crystal, symmetry, case, theory, remark, result
quartz (O2Si), P3_221, "Tc on the Si site, charge 0, spin 1/2, about C2 symmetry, nucleus: O with 1 Si at 1.62 Å and 1 Tc at 1.86 Å, 1.86 Å from the atom with the most spin, mean of 2 alike", PBEsol on HSE06 geometries, the ground state is unsure, isotropic ¹⁷O HFCC -3.22 MHz; A_dip(¹⁷O) (A∥ = A_iso + 2A_dip) -10.9 MHz; eQV_zz/h at the ¹⁷O nucleus -4.81 MHz; spin density integrated over the atom's Voronoi cell 0.066 electrons
Si2Ti, P6_222, "C40, [01-10](0001) shear, all other σij = 0", r²SCAN, -, true shear stress at a shear strain of 1.4% 1.42 GPa; true shear stress at a shear strain of 3.5% 3.50 GPa; true shear stress at a shear strain of 7% 6.79 GPa; true shear stress at a shear strain of 10.5% 9.59 GPa; true shear stress at a shear strain of 14% 11.5 GPa; true shear stress at a shear strain of 17.5% 12.7 GPa
alpha-Al2O3, R-3c, "Cu-La pair (Cu_{i}–La_{Al}), charge 0, spin 1/2, about C1 symmetry, nucleus: O with 4 Al at 1.85 to 1.99 Å, 2.4 Å from the atom with the most spin", HSE06, this charge is never the stable one, smallest-magnitude principal value of the ¹⁷O hyperfine tensor -62.2 MHz; ¹⁷O principal hyperfine coupling constant (middle by magnitude) -62.5 MHz; oxygen-17 hyperfine interaction tensor eigenvalue farthest from zero -86.2 MHz; core correction A1c to the ¹⁷O Fermi-contact hyperfine coupling 5.43 MHz
a free-standing (112) film of 8 cation layers cut from tetragonal (P42/nmc) HfO2, -, "indexed on a 3.6 × 3.6 × 5.2 Å cell, with 3 × (O replaced by 2 F) on each face per 36 Å² cell", r2SCAN+rVV10, not checked against measurements; it may have no barrier to the lower form; only metastable, "effective coordination number CN_eff for cation plane 1, starting from the termination with the higher vacuum level 5.9; effective coordination number CN_eff for cation plane 2, starting from the termination with the higher vacuum level 6.8; effective coordination number CN_eff for cation plane 3, starting from the termination with the higher vacuum level 7.2; effective coordination number CN_eff for cation plane 4, starting from the termination with the higher vacuum level 6.5; effective coordination number CN_eff for cation plane 5, starting from the termination with the higher vacuum level 6.8; effective coordination number CN_eff for cation plane 6, starting from the termination with the higher vacuum level 7.2"
a bilayer of MoSSe (Se-Mo-S from the bottom) on MoSSe (S-Mo-Se from the bottom) in AbA BcB stacking, -, "under a vertical pressure of 1 GPa, sites lettered from the bottom, anions in capitals", rev-vdW-DF2 with spin-orbit coupling, not checked against measurements, energy separation of the two uppermost valence bands at the K point 63 meV; V_top − V_bottom (mean electrostatic potential at each layer's atoms) -47.7 mV
amorphous In-Ga-Zn oxide (In:Ga:Zn = 3:2:1), -, "O atom (bonded to 4 In; 3.61 Å from the defect) at interstitial H (charge -1; as a hydroxyl; nearest metals Ga at 2.5 Å, In at 2.6 Å, Zn at 2.6 Å, Zn at 3.0 Å and In at 3.1 Å)", r²SCAN, "not checked against measurements; a learned potential made the glass; it may ionize in a larger cell; metals trap two of the electrons, and in HSE06 such forms are almost never as stable as charge +1; includes a lasting rearrangement of the glass; without the cell's charged background, about 0.2 eV higher per unit of positive charge; with the core hole its sign may differ", initial-state O 1s core-level binding energy shift relative to the O average in the defect-free film -0.14 eV; initial-state ΔBE(O 1s) vs. the same atom without the defect -0.03 eV
"aqueous conversion of [Ru(C2H8N2)3]³⁺ (octahedral, doublet, ligand bound by 6 amine N) to [Ru(C2H8N2)2(C2H9N2)(OH)]³⁺ (octahedral, doublet, ligand bound by 5 amine N, protonated at amine N)", -, "balanced by liquid water; ligand, in any protonation state: ethylenediamine", r2SCAN-D4/SMD//B3LYP-D4 with no outer waters, not checked against measurements, ΔG°(25 °C) 19.2 kJ mol⁻¹
"Mo(211) surface carrying 12.4 adsorbed nitrogen atoms per nm², with no termination before adsorption", -, "removal of one surface atom as Mo(g), 0.97 nm² supercell", RPBE//r2SCAN+rVV10, "not checked against measurements; a rebuilt layer, which a real surface needn't reach; an upper bound; its electronic state is in doubt; r2SCAN+rVV10's magnetism here may be an artefact", "lowest-energy removal cost among the sites examined, any ligands taken off the surface 6.59 eV"
"EtOH adsorbed on GaAs(100)-(2×2), ending in As dimers with one H each", -, "coverage 0.78 per nm², intact", rev-vdW-DF2//r2SCAN+rVV10, not checked against measurements, "adsorption energy, defined as E(adsorbate/surface) − E(surface) − E(free adsorbate) -0.40 eV"
reaction Ru(chd)(CO)3* + O* → Ru(CO)3* + cyclo[CH(O)CH2CH2CHCHCH]* on Ru(10-11), -, "chd: 1,3-cyclohexadiene", RPBE//rev-vdW-DF2, "only an estimate, as no saddle converged", activation energy relative to the separately adsorbed reactants 2.14 eV
zircon-type O4SiZr, -, Ga on the Si site, HSE06, not checked against measurements, ZPL of the conduction-band-to-defect transition (initial charge state 0) 5.75 eV; relaxation energy for electron capture in charge state 0 1.33 eV; mean phonon energy ħω for electron capture at q = 0 56 meV; lower bound on the Huang–Rhys factor S for electron capture in charge state 0 23.8; configuration-coordinate crossing-point barrier for electron capture by the 0 charge state 3.69 eV; luminescence peak if a centre of charge 0 captures an electron radiatively 4.43 eV
"bare θ-TaN(0001), ending in Ta", -, "ordered monolayer of the carboxylic acid C9H18O2 (R-COOH → RCOO* + ½ H2, R = octyl), 5.38 molecules per nm², 2 per cell", r2SCAN+rVV10 on rev-vdW-DF2 geometries, "this kind of calculation missed its lab check; such changes were mostly too negative; a carboxylate has bent over, and binds through its carbon too", work function difference (coated minus uncoated) -1.84 eV
reaction Ti(N(CH3)2)2Cl2* → Ti(N(CH3)2)2Cl* + Cl* on Al-terminated γ-TiAl(110) precovered with 7.3 Cl per nm², -, supercell area of 1.37 nm², r2SCAN+rVV10//rev-vdW-DF2, "the same calculation in rev-vdW-DF2 missed its lab check on clean surfaces' barriers; the layer has a lower arrangement that the search missed; the saddle has no imaginary mode on a rigid slab; the surface itself rearranges; counts from the reactant's rearranged layer; the top may be too high, as its layer is in a higher form than the reactant's; the search may have missed a lower arrangement of the layer; may include a further rebuilding of the surface; the layer is metastable; the slab's lower magnetic state isn't used; it binds differently on the clean surface", "change in transition-state energy from the clean surface, with both energies relative to the gas 1.36 eV"
missing oxygen atom with 2 added hydrogen atoms near the Si(001)/Si4O5N2 interface, -, "depth in Si = 0.6 Å, relative to interface 2", r²SCAN, one site in one model; one charge is only metastable; a nearby site is lower; a lower state of another sort isn't counted; the same calculation in HSE06 missed its lab check, "Et − Ev (+2/0), Si -0.40 eV; Et − Ev (+1/0), Si -1.07 eV"
monoclinic O2Zr, P2_1/c, "Sr-N pair (Sr_{Zr}–N_{O}), charge +2, spin 1/2, on the O site with 3 Zr at a mean 2.09 Å, about C1 symmetry, nucleus: Sr with 7 O at 2.28 to 3.05 Å, part of the defect, 3.39 Å from the atom with the most spin", HSE06, -, CQ(⁸⁷Sr) 131 MHz; quadrupolar asymmetry parameter ηQ 0.55; spin density integrated over the atom's Voronoi cell 0.001 electrons
the reaction CH2C(O)CHCHCHCH* → CH2C(O)CHCHCHC* + H* on Pt(111), -, -, rev-vdW-DF2, not checked against measurements, "reaction energy E_rxn, non-interacting separate adsorbates 0.13 eV"